Calculated properties

[DFT (r2SCAN)] crystalline Zr3TiC4 on amorphous Al2O3 with 7 O/nm² between them (remark: a learned potential made the glass): separated-electrode WF = 4.709 eV
[r2SCAN with HSE06 band edges] Ni/BP(001) interface (remark: this method failed a lab check: a barrier's change between two contacts on one III–V crystal; this method failed a lab check: a barrier's change between two nitrides or other such compounds on Si or Ge): n-type barrier height = 1.22 eV, p-type barrier height = 0.73 eV